Formula; Symmetry; Case; lab value; Method; Result
SnO2; I4/m; temperature: 300; SnO2 (P42/mnm): thermal conductivity 30.3 W/(m K) (ceramic, 311 K, 98% SnO2, bulk density 6.62 g/cm3); Boltzmann equation in r2SCAN; mean κ_lat at T = 300 K obtained by solving the phonon Boltzmann equation with r2SCAN force constants 24.93 W m-1 K-1
B1 thorium monoarsenide; -; -; -; phonons alone in r2SCAN, at 300 K; electron λ_mfp(300 K) 7.3 nm
PbGe₅Te₆; P3m1, trigonal; -; -; r2SCAN+rVV10, an upper bound; "polar well depth 15.0 meV atom⁻¹; ferroelectric switching barrier 15.0 meV atom⁻¹"
CIPS (CuInP2S6); Cc; -; -; r2SCAN+rVV10; net magnetic moment μ 0.00 Bohr magnetons per atom
HgF; I4/mmm; -; -; r2SCAN with independent particles and HSE06's gap; polarization anisotropy of the absorption onset 0.71 eV
Pd₂MgNa; P4/mmm, tetragonal; -; -; DFT (PBE); enthalpy of formation -0.41 eV per atom
strontium disulfide; I4/mcm, tetragonal; -; -; HSE06+D3; volume per atom 22.8 Å³ per atom
scandium monoboride; R3̄m, rhombohedral; -; -; DFT (r2SCAN); enthalpy of formation -0.65 eV per atom